Simulation summary

| compound | symmetry | case | functional | remark | formation energy E_f [eV] |
|---|---|---|---|---|---|
| BaMg2AgIn | I4mm, no. 107 | neutral In vacancy (VIn), 45-atom host supercell, chemical potentials taken from the elemental phases | SevenNet-l3i5 (machine-learned potential) | - | 0.89 |
| TaRu3Co2Al4 | Amm2, no. 38 | neutral Co vacancy (VCo) (next to 8 Al, 4 Co and 2 Ru), 40-atom host supercell, chemical potentials taken from the elemental phases | PET-OMat-S (machine-learned potential) | - | 1.38 |
| HfGeSiN4 | I212121 | neutral Ge-on-Si antisite, 28-atom cell, from the pure elements | PBEsol | - | 2.56 |
| Cs2PtP2 | Cmcm, no. 63 | neutral P vacancy (VP), 30-atom host supercell, chemical potentials taken from the elemental phases | r2SCAN | doubtful: a missing or small moment may come from starting with too little spin, or none | 1.95 |
| Cu7Zn | Fm-3m, no. 225 | neutral antisite Zn on the Cu sublattice (ZnCu) (next to 10 Cu and 2 Zn), 32-atom cell, Cu-rich growth conditions | HSE06 | doubtful: it includes the strain energy of another functional's geometry | 0.09 |
| HfSeHBr | - | neutral Hf vacancy (VHf) in a sheet, 36-atom host supercell, chemical potentials taken from the elemental phases | PBEsol | - | 7.16 |
| SrYAgSe3 | C2/m | neutral Se-on-Ag antisite, 36-atom cell, from the pure elements | rMS-RPBEl | doubtful: it includes the strain energy of another functional's geometry | 1.35 |
| In4NP3 | Pmm2 | neutral In vacancy (next to 1 N), 32-atom cell, from the pure elements | LDA | doubtful: it includes the strain energy of another functional's geometry | 4.50 |